Simulation summary

Within DFT-HSE06, free-standing h-BN monolayer with an Na adatom (remark: the conduction band edge is a weakly bound state; such values missed their lab check) is found to have a transition level below conduction band (+1/0) of 2.95 eV.
F on O's site in amorphous In-Ga-Zn oxide (In:Ga:Zn = 2:2:1) (at an O site originally bonded to In at 2.10 Å, In at 2.11 Å, In at 2.16 Å, In at 2.65 Å) was studied in DFT-r2SCAN (remark: a learned potential made the glass; not checked against measurements; one site in one model; includes a lasting rearrangement of the glass; in a larger cell the conduction band may take its electrons), where its transition level below conduction band (+1/-1) equals -0.50 eV.
Within DD-PBE0, Cl on O's site in amorphous Ga-Zn oxide (Ga:Zn = 2:1) (at an O site originally bonded to Ga at 1.82 Å, Ga at 1.84 Å, Zn at 1.95 Å) (remark: a learned potential made the glass; not checked against measurements; one site in one model; includes a lasting rearrangement of the glass) is found to have a transition level below conduction band (+1/-1) of 0.11 eV.
amorphous indium gallium zinc oxide (In:Ga:Zn = 10:1:1 in atomic ratio) with interstitial oxygen (where, in charge state 0, a peroxide bond joins an O lying 2.12 Å from In and 2.15 Å from Ga to an O lying 2.17 and 2.18 Å from two In atoms) was studied in DFT-HSE06 (remark: a learned potential made the glass; not checked against measurements, and a related check on crystals missed; the RPA puts such levels lower in energy; one site in one model), where its transition level below conduction band (0/-2) equals 0.62 eV.
the N_O defect in a-In-Ga-Zn-O with a cation ratio of In:Ga:Zn = 5:1:6 (where the host O had one 1.84 Å bond to Ga and two bonds to In of 2.06 and 2.16 Å) was studied in HISS (remark: a learned potential made the glass; not checked against measurements, and a related check on crystals missed; a single hole may be bound too weakly; one site in one model), where its transition level below conduction band (+1/0) equals 1.71 eV, its transition level below conduction band (0/-1) equals 1.00 eV, its transition level above valence band (+1/0) equals 1.40 eV and its transition level above valence band (0/-1) equals 2.11 eV.
an interstitial O2 molecule in amorphous In-Ga-Zn oxide (In:Ga:Zn = 1:1:2) (at a site beside a void where it rests at charge 0 as a triplet O2 molecule, with O bonded to no metal, and O bonded to no metal) was studied in HISS (remark: a learned potential made the glass; not checked against measurements, and a related check on crystals missed; one site in one model), where its transition level below conduction band (0/-1) equals 1.03 eV.
interstitial O in amorphous In-Ga-Zn oxide (In:Ga:Zn = 2:1:1) (at a site where it rests at charge 0 as a peroxide ion, with O bonded to In at 2.25 Å, In at 2.27 Å, In at 2.28 Å, and O bonded to In at 2.15 Å, In at 2.59 Å) was studied in DFT-r2SCAN (remark: a learned potential made the glass; not checked against measurements, and a related check on crystals missed; the RPA puts such levels lower in energy; one site in one model), where its transition level below conduction band (0/-2) equals 1.06 eV.
Within DFT-r2SCAN, N_O in amorphous In-Zn oxide (In:Zn = 1:1) (average over sites) (remark: a learned potential made the glass; not checked against measurements, and a related check on crystals missed; a single hole may be bound too weakly) is found to have a transition level below conduction band (+1/0) of 0.47 eV, a transition level below conduction band (0/-1) of 0.19 eV, a transition level above valence band (+1/0) of 0.42 eV and a transition level above valence band (0/-1) of 0.71 eV.